First-principles data

Within r²SCAN, the (100) surface plane of MoRuGe2 (space group P2_1, #4) (4.9 Å thick film) (remark: doubtful: it includes the strain energy of another functional's geometry) is found to have a γ_surf of 1.73 J/m².
The (100) surface of Zr2Ga (space group I4/mcm) (9.9 Å film) was studied in r²SCAN, where its average DOS within approximately ±0.2 eV of the Fermi level equals 0.890 states/eV per atom.
Within PET-OMAD-S (machine-learned potential), a neutral vacancy on the barium sublattice (V_Ba) in Ba2LaCu2TaO8 (space group P4/mmm, #123) (28-atom supercell, referenced to the pure elements) is found to have a formation energy E_f of 7.55 eV.
The (100) surface plane of NaLiGa2Te4 (space group I-4, #82) (6.8 Å thick film) was studied in HSE06@PBE, where its ionization potential equals 5.56 eV.
The (010) surface plane of silicon carbide (space group Cm, #8) (8.4 Å thick film) was studied in PET-MAD-S 1.6 (machine-learned potential), where its γ_surf equals 1.23 J/m². In experiments on SiC (phase not stated), the mean surface energy is 2.8 J/m² (ceramic).
Within PBE+D3(BJ), a two-dimensional structure of BiSbSeTe2 (space group R3m, #160) (3-layer-thick film) (remark: doubtful) is found to have an ionization potential of 4.32 eV.
The (100) surface plane of Ga2AlNP2 (space group Imm2, #44) (7.3 Å thick film) was studied in revPBE, where its ionization potential equals 5.01 eV.
The (11-20) surface plane of Ga3Al2P5 (space group R3m, #160) (7.8 Å thick film) was studied in revPBE, where its EA equals 3.93 eV.
Within GGA-PBE, the (10-10) surface plane of wurtzite mercury telluride (8.0 Å thick film) is found to have a calculated energy gap of 0.72 eV. Experiment gives bulk HgTe (F-43m) a band gap of 0.0 eV (300 K).
Within GGA-PBE, the (10-10) surface plane of alpha-nickel(II) sulfide (11.9 Å thick film) is found to have a WF of 5.38 eV.
HfZrS4 (space group C2/m, #12) was studied in r²SCAN+rVV10 (remark: doubtful: it includes the strain energy of another functional's geometry), where its formation energy per atom equals -1.87 eV atom⁻¹.
Within r²SCAN, sulfur-site arsenic (As_S) in SrCu2S2 (space group I4/mmm, #139) (1 out of 10) is found to have a calculated largest energy gap near the Fermi level of 1.214 eV and a calculated ε(lowest unoccupied) − ε(highest occupied) of 0.000 eV.
Within GGA-PBE, Sr2HfRuO6 (space group P4/mmm, #123) is found to have a formation energy per atom of -2.58 eV atom⁻¹.
The (100) surface plane of VWN2 (space group Imm2, #44) (4.2 Å thick film) was studied in PET-OMat-S (machine-learned potential), where its γ_surf equals 2.70 J/m².
Platinum-site copper (Cu_Pt) in RuPtAl2 (space group Fm-3m, #225) (1 out of 8) was studied in r²SCAN, where its lattice parameter a equals 5.998 Å, its average nearest-neighbor distance at the 8-coordinate dopant site equals 2.557 Å and its ΔV/V (per-atom volumes) equals -0.462 %.
Within WC, the (001) surface plane of FeB-type titanium monosilicide (space group Pnma, #62) (9.9 Å thick film) (remark: doubtful: it includes the strain energy of another functional's geometry) is found to have a γ_surf of 2.75 J/m².
BSb (space group F-43m) was studied in LDA, where its atomic volume equals 17.5 A^3/atom.
Within r²SCAN, the (110) surface plane of yttrium platinum bismuthide (space group F-43m, #216) (7.2 Å thick film) is found to have a γ_surf of 1.12 J/m².
Neutral antisite hafnium on the lanthanum sublattice (Hf_La) in LaYHf2O7 (space group Imma, #74) (44-atom host supercell) was studied in PW91 (remark: doubtful), where its M_tot per cell equals 0.112 μB and its largest local magnetic moment (spin contribution) equals 0.023 μB.
Within r²SCAN, a two-dimensional structure of NbCoTe2 (space group P2_1/c, #14) (1 monolayer) (remark: doubtful: it includes the strain energy of another functional's geometry) is found to have a formation energy per atom of -0.34 eV atom⁻¹.
The (010) surface plane of GaPN2O (space group Cm, #8) (8.8 Å thick film) was studied in GGA-PBEsol, where its γ_surf equals 2.13 J/m².
A neutral vacancy on the tellurium sublattice (V_Te) (site 1 of 3) in Mo2SeTe3 (space group P3m1, #156) (24-atom host supercell) was studied in rev-vdW-DF2, where its calculated ε(lowest unoccupied) − ε(highest occupied) equals 0.177 eV.
Tin-site antimony (Sb_Sn) (site 3 of 4) in Sn2SSe3 (space group P2/m, #10) (dopant: Sb, 12.5%) was studied in HSE06 (remark: doubtful: the step to a band edge, which was taken from another method's bands, may not hold here), where its calculated ε(lowest unoccupied) − ε(highest occupied) equals 0.000 eV.
Within MACE-MPA-0 (machine-learned potential), InSn (space group P6_3/mmc, #194) is found to have an atomic volume of 29.7 A^3/atom.
A two-dimensional structure of TaMoSe4 (space group Cm, #8) (4-layer-thick film) was studied in PBE+D3(BJ), where its average nearest-neighbor distance ⟨dNN⟩ equals 2.554 Å, its distance between the outermost atomic planes equals 22.08 Å and its average interlayer distance d equals 6.234 Å.
Within GGA-PBE, a neutral vacancy on the phosphorus sublattice (V_P) (site 1 of 3) in Ga6P5As (space group Pmm2, #25) (24-atom supercell, referenced to the pure elements) is found to have a formation energy E_f of 3.12 eV.
Within GGA-PBE, a neutral N vacancy in rock-salt YN (space group Fm-3m) (32-atom cell) is found to have a mean radial shift ⟨Δr⟩ of the defect's first neighbours (negative if inward) of 0.077 Å and a maximum host-atom displacement Δr_max of 0.077 Å.
The (10-11) surface plane of rubidium oxide (space group R-3m, #166) (14.6 Å thick film) was studied in GGA-PBE, where its EA equals 1.47 eV.
A slab cut parallel to the (100) plane of YMnAl (roughly 10 angstroms thick, using the ordered phase's crystallographic axes, outermost aluminum atoms replaced by arsenic) was studied in r²SCAN (remark: doubtful), where its WF equals 3.26 eV.
The (11-20) surface of AuAgAl (space group R3m) (7.4 Å film) was studied in GGA-PBE, where its WF equals 4.43 eV.
Sc3InN4 (space group Pm-3m, #221) was studied in mBJ, where its calculated largest energy gap near the Fermi level equals 1.294 eV and its calculated ε(lowest unoccupied) − ε(highest occupied) equals 1.294 eV.
Within GGA-PBE, Sn2GeSeTe2 (space group P3m1, #156) is found to have an effective mass of electrons of 0.37 mₑ.